DFT results

At the SevenNet-0 (machine-learned potential) level, Ga3AlO6 (gallium aluminum oxide) (space group Cm) shows an atomic volume of 10.6 Å3/atom. At the PBE+D3(BJ) level, O4SiSn (space group C2221) (remark: doubtful: it includes the strain energy of another functional's geometry) shows a formation energy from the elements of -2.08 eV per atom. At the PBEsol+D3(BJ) level, In2S2Se(1 0 0) surface (space group C2) (slab thickness = 9.9 Å) shows a calculated E_g (direct) of 0.948 eV. According to PBE, Ga2AlInO6 (gallium aluminum indium oxide) (space group Cm) (remark: doubtful) has a m_h* (harmonic average over directions) of 4.309 m_e.